Calculated properties

La$_6$AlSb$_2$, film with its surfaces parallel to the (10$\bar{1}$0) planes, about 7 Å thick (on the ordered crystal's own axes), with Lu for the outermost La by r²SCAN (remark: doubtful) -> average DOS within approximately ±0.2 eV of the Fermi level 1.404 states/eV per atom
HfZrTa2Si2 (space group I4mm), (100) surface, 5.7 Å film by GGA-PBEsol -> surface formation energy 2.64 J/m²